First-principles data

Q: What does optB88-vdW on rev-vdW-DF2 geometries give for an ordered monolayer of the carboxylic acid C9H18O2 (R-COOH → RCOO* + H*, R = octyl, H* on a surface anion) on bare wurtzite ZnO(10-10) (remark: not checked against measurements; a small difference, which magnifies errors)?
A: The ΔE$_{rxn}$ per additional molecule for a coverage change from 2.98 to 3.98 nm⁻² (exothermic if negative) is -2.2 eV and the ΔE$_{rxn}$ per additional molecule for a coverage change from 3.98 to 4.47 nm⁻² (exothermic if negative) is -2.2 eV.

Q: What does r2SCAN+rVV10 on rev-vdW-DF2 geometries give for an ordered monolayer of the amine C6H7N (R-NH2 → RNH2*, R = phenyl) on bare Pd(111) (remark: not checked against measurements; r2SCAN+rVV10's magnetism here may be an artefact; a small difference, which magnifies errors; at one density or more, not every molecule is bonded to the surface)?
A: The ΔE$_{rxn}$ per additional molecule for a coverage change from 3.81 to 4.36 nm⁻² (exothermic if negative) is -0.5 eV.

Task: estimate the rev-vdW-DF2 result for an ordered monolayer of the alkyne C8H6 (R-C≡CH → RCC* + ½ H2, R = phenyl) on unmodified iridium (111) (remark: not checked against measurements; a thicker slab probably binds a little more strongly; a small difference, which magnifies errors).
Answer: ΔE$_{rxn}$ per additional molecule for a coverage change from 3.93 to 4.49 nm⁻² (exothermic if negative) -1.3 eV and ΔE$_{rxn}$ per additional molecule for a coverage change from 4.49 to 5.24 nm⁻² (exothermic if negative) -0.8 eV

Q: What does r2SCAN+rVV10 on rev-vdW-DF2 geometries give for an ordered monolayer of the thiol C12H10S (R-SH → RS* + H*, R = biphenyl-4-yl, H* on a surface anion) on bare GaN(10-10) (remark: not checked against measurements; a small difference, which magnifies errors)?
A: The ΔE$_{rxn}$ per additional molecule for a coverage change from 2.43 to 3.04 nm⁻² (exothermic if negative) is -3.2 eV and the ΔE$_{rxn}$ per additional molecule for a coverage change from 3.04 to 4.06 nm⁻² (exothermic if negative) is -3.5 eV.